Simulation summary

aqueous [Pb(HO2)(H2O)4]⁺, roughly square pyramidal, singlet, ligand bound by 1 O, protonated at O; ligand, in any protonation state: peroxide / ωB97M-V/SMD//B3LYP-D4 with no outer waters / IAO charge on Pb: 1.29 e / HO2 ligand group charge from intrinsic atomic orbital analysis: -0.68 e / average net charge per water ligand from IAO population analysis: 0.10 e / IAO charge on the most positive H: 0.426 e
the aqueous equilibrium [Ni(H2O)6]²⁺ + C2H4NO2⁻ ⇌ [Ni(C2H4NO2)(H2O)4]⁺ + 2 H2O, ligand, in any protonation state: glycinate / PBE0-D3(BJ)/SMD//B3LYP-D4 with 12 explicit outer waters (remark: the same calculation in ωB97M-V/SMD missed its lab check; the method's mean absolute error on like measurements is 2.2 log units) / log10 K_assoc at T = 25 °C: 10.1
ZnO (P63mc) at a doping level of 1.2×10²¹ cm⁻³ (2.78% substitution of Zn by Si), periodic dopants in the neutral charge state, lattice vectors of the r2SCAN-relaxed undoped host, spin-orbit effects omitted / LAK on r2SCAN geometries (remark: not checked against measurements) / energy shift of the top of the valence band on doping, with the cores of the host atoms lined up: -0.015 eV / remaining spectral weight at the top of the valence band: 81 % / silicon character of the valence band edge: 0.0 % / energy shift of the bottom of the conduction band on doping, with the cores of the host atoms lined up: -0.111 eV / fraction of spectral weight preserved at the conduction band edge: 98 % / Si character of the CBM: 1.0 %
a-Al2O3 slab with 7.2 surface OH per nm², Hf(NO3)4 adsorbed, 1.11 nm² supercell / HSE06-D3(BJ)//r2SCAN+rVV10 (remark: not checked against measurements; includes a surface proton's move; one patch of a glass that a learned potential made; the slab has a lower form) / non-dissociative adsorption energy (negative if bound): -2.30 eV
alpha-quartz germanium(IV) oxide (P3_121), C in an interstitial position (C_i), in the lowest-energy configuration along its migration path / DFT-PBEsol (remark: a rival form or path lies close; not checked against measurements) / lowest eigenvalue of the elastic dipole tensor in charge state 0 (positive for lattice expansion): 0.7 eV / intermediate principal elastic dipole component, charge 0 (sign convention: positive = expansive): 5.1 eV / elastic dipole tensor, max. principal value (q = 0, > 0 for expansion): 7.0 eV
gaseous SnMe3I, name: iodotrimethyltin / ωB97M-V without VV10//ωB97X-D3(BJ) (remark: not checked against measurements) / α_iso (static, electronic): 17.1 Å3
amorphous In-Ga-Zn oxide (In:Ga:Zn = 4:1:1), Zn atom (neighbours O at 1.86, 1.93, 1.97 and 2.24 Å; nearest metal Zn at 2.99 Å; 4.04 Å from the defect) at interstitial H (charge 0; as H on metal; nearest metals Zn at 1.8 Å, Zn at 2.3 Å, Zn at 2.3 Å, Ga at 2.3 Å and Ga at 2.5 Å) / HSE06 on r2SCAN geometries (remark: a learned potential made the glass; the structure isn't a minimum in HSE06; the isotropic part lacks core polarization; this form is never the stable one in HSE06) / Fermi contact term a_iso for ⁶⁷Zn: -2.8 MHz / ⁶⁷Zn HFC tensor principal value of least magnitude: 0.0 MHz / principal ⁶⁷Zn hyperfine coupling constant of intermediate magnitude: -3.6 MHz / principal ⁶⁷Zn hyperfine coupling constant of largest magnitude: -4.8 MHz
gaseous MoO(OH)⁺, triplet, cation of: hydroxooxomolybdenum / ωB97X-D3(BJ) / zero-point vibrational energy: 0.434 eV